With PBE+U, we obtain for Mn2OF5 (space group Pc) a calculated gap between occupied and unoccupied bands at the sampled k-points (may overestimate the band gap, reported as 0 below 0.1 eV) of 0.00 eV.
Calculations on triclinic La₄MgO₁₂V₃ (space group P1̄) with PBE+U yield a calculated gap between occupied and unoccupied bands at the sampled k-points (may overestimate the band gap, reported as 0 below 0.1 eV) of 1.03 eV.
With DFT (PBE), we obtain for tetragonal B₂Fe₄MnSi (space group I4/mcm) a calculated gap between occupied and unoccupied bands at the sampled k-points (may overestimate the band gap, reported as 0 below 0.1 eV) of 0.00 eV.
Calculations on monoclinic CrMn₃O₁₆P₄ (space group Pm) with PBE+U yield a calculated gap between occupied and unoccupied bands at the sampled k-points (may overestimate the band gap, reported as 0 below 0.1 eV) of 0.33 eV.
With PBE+U, we obtain for hexagonal Ba₃O₉Rh₂V (space group P6₃/mmc) a calculated gap between occupied and unoccupied bands at the sampled k-points (may overestimate the band gap, reported as 0 below 0.1 eV) of 0.00 eV.
With DFT (r2SCAN), we obtain for orthorhombic HgO₈Pt₂V₂ (space group Fddd) a calculated gap between occupied and unoccupied bands at the sampled k-points (may overestimate the band gap, reported as 0 below 0.1 eV) of 0.79 eV.
Calculations on tetragonal F₇K₃Mn (space group P4/mbm) with PBE+U yield a calculated gap between occupied and unoccupied bands at the sampled k-points (may overestimate the band gap, reported as 0 below 0.1 eV) of 1.83 eV.
Calculations on monoclinic CoMn₂O₄Rb₂ (space group C2/c) with DFT (r2SCAN) yield a calculated gap between occupied and unoccupied bands at the sampled k-points (may overestimate the band gap, reported as 0 below 0.1 eV) of 1.10 eV.
Calculations on Sc2NiGa8 (space group P4/mmm) with DFT (PBE) yield a calculated gap between occupied and unoccupied bands at the sampled k-points (may overestimate the band gap, reported as 0 below 0.1 eV) of 0.00 eV.
Calculations on orthorhombic F₇HfKMn (space group Cmcm) with PBE+U yield a calculated gap between occupied and unoccupied bands at the sampled k-points (may overestimate the band gap, reported as 0 below 0.1 eV) of 4.85 eV.
Calculations on monoclinic Li₄Ni₃O₈Ti (space group C2/m) with DFT (r2SCAN) yield a calculated gap between occupied and unoccupied bands at the sampled k-points (may overestimate the band gap, reported as 0 below 0.1 eV) of 0.00 eV.
Calculations on cubic Al₂Cr₇Hg₄Zn₂ (space group Fd3̄m) with DFT (PBE) yield a calculated gap between occupied and unoccupied bands at the sampled k-points (may overestimate the band gap, reported as 0 below 0.1 eV) of 0.00 eV.